Simulation summary

With r2SCAN molecular dynamics, we obtain for one impact of a neutral 14 eV Ar atom on C(0001) (graphite) (approach at 45° from perpendicular, extrapolated incoming path passing two first-layer C atoms at 1.47 and 0.92 Å, target temperature 0 K, depth increasing inward from the highest host atom) (remark: one trajectory, not a mean) a nearest-neighbor distance dNN of the projectile at 58.3 fs of 2.47 Å, a nearest-neighbor distance dNN of the projectile at 70.5 fs of 2.88 Å, a nearest-neighbor distance dNN of the projectile at 82.5 fs of 3.17 Å, a nearest-neighbor distance dNN of the projectile at 94.5 fs of 3.42 Å and a nearest-neighbor distance dNN of the projectile at 106.4 fs of 3.68 Å.

With r2SCAN molecular dynamics, we obtain for one impact of a neutral 8 eV He atom on adsorbate-free W(100) (θ = 0° from the surface normal, impact parameter b = 1.63 Å (W, top layer) and 1.06 Å (W, depth 1.5 Å), T_slab = 0 K, depth = 0 at the topmost host atom, negative above) (remark: one trajectory, not a mean) a nearest-neighbor distance dNN of the projectile at 23.4 fs of 1.43 Å, a nearest-neighbor distance dNN of the projectile at 26.6 fs of 1.53 Å, a nearest-neighbor distance dNN of the projectile at 39.5 fs of 1.75 Å, a nearest-neighbor distance dNN of the projectile at 48.3 fs of 2.36 Å, a nearest-neighbor distance dNN of the projectile at 52 fs of 2.79 Å and a nearest-neighbor distance dNN of the projectile at 59.2 fs of 3.66 Å.

Calculations on one impact of a neutral 50 eV Ar atom on initially bare Cu(111), after adding 9.1 Cl per nm² (incident along the normal, aimed at a point 0.1 Å from the middle of the widest gap between the top atoms, on a line that passes 0.09 Å from Cu 0.5 Å below the top and 1.39 Å from Cu 2.5 Å below the top, slab at 0 K, depths below the host's highest atom, negative above it) with r2SCAN molecular dynamics (remark: the pseudopotentials make the closest collision's repulsion too high; one trajectory, not a mean) yield a nearest-neighbor distance dNN of the projectile at 0.8 fs of 3.73 Å, a nearest-neighbor distance dNN of the projectile at 5 fs of 3.34 Å, a nearest-neighbor distance dNN of the projectile at 9.2 fs of 2.69 Å, a nearest-neighbor distance dNN of the projectile at 13.4 fs of 2.04 Å, a nearest-neighbor distance dNN of the projectile at 17.8 fs of 1.42 Å and a nearest-neighbor distance dNN of the projectile at 20.9 fs of 1.22 Å.

Calculations on one impact of a neutral 14.3 eV Xe atom on adsorbate-free Pt(111) (approach at 45° from perpendicular, extrapolated incoming path passing two first-layer Pt atoms at 1.34 and 1.03 Å, target temperature 0 K, depth increasing inward from the highest host atom) with r2SCAN molecular dynamics (remark: one trajectory, not a mean) yield a nearest-neighbor distance dNN of the projectile at 1.3 fs of 4.42 Å, a nearest-neighbor distance dNN of the projectile at 16.5 fs of 3.88 Å, a nearest-neighbor distance dNN of the projectile at 30.6 fs of 3.43 Å, a nearest-neighbor distance dNN of the projectile at 44.7 fs of 3.05 Å, a nearest-neighbor distance dNN of the projectile at 59 fs of 2.78 Å and a nearest-neighbor distance dNN of the projectile at 73.6 fs of 2.52 Å.

With r2SCAN molecular dynamics, we obtain for one impact of a neutral 25 eV Ar atom on Cl/Si0.5Ge0.5(100)-(2×1) at a coverage of 1 Cl per dimer atom (incident along the normal, aimed at a point 0.1 Å from the middle of the widest gap between the top atoms, on a line that passes 1.85 Å from Ge 1.2 Å below the top and 0.23 Å from Ge 2.5 Å below the top, slab at 0 K, depths below the host's highest atom, negative above it) (remark: one trajectory, not a mean) a nearest-neighbor distance dNN of the projectile at 37.1 fs of 2.68 Å, a nearest-neighbor distance dNN of the projectile at 43.3 fs of 2.32 Å, a nearest-neighbor distance dNN of the projectile at 57.2 fs of 1.60 Å, a nearest-neighbor distance dNN of the projectile at 70.1 fs of 2.22 Å, a nearest-neighbor distance dNN of the projectile at 129.8 fs of 3.13 Å and a nearest-neighbor distance dNN of the projectile at 183.8 fs of 3.03 Å.

Calculations on one impact of a neutral 25 eV Ar atom on clean monoclinic HfO2(-111) surface (incident along the normal, aimed at a point 0.1 Å from the highest Hf atom, on a line that passes 1.69 Å from O at the top and 0.10 Å from Hf 0.9 Å below the top, slab at 0 K, depths below the host's highest atom, negative above it) with r2SCAN molecular dynamics (remark: one trajectory, not a mean) yield a nearest-neighbor distance dNN of the projectile at 39.4 fs of 2.17 Å, a nearest-neighbor distance dNN of the projectile at 48.5 fs of 2.74 Å, a nearest-neighbor distance dNN of the projectile at 57.3 fs of 3.19 Å and a nearest-neighbor distance dNN of the projectile at 66.1 fs of 3.85 Å.